{"compound": "ordered Ge1.5Si3.5C", "space_group": "P3m1", "system": "neutral vacancy on the Ge sublattice (next to 4 Si), 48-site supercell", "method": "r2SCAN", "average nearest-neighbor outward relaxation at the defect site [Å]": -0.497, "largest displacement of a host atom [Å]": 0.542}
{"compound": "LuSeO3F", "space_group": "P21/m", "system": "(010) surface, 13.8 Å film", "method": "HSE06", "average nearest-neighbour interatomic distance [Å]": 1.851, "vertical distance between the film's topmost and bottommost nuclei [Å]": 12.67, "shortest nearest-neighbor distance [Å]": 1.659}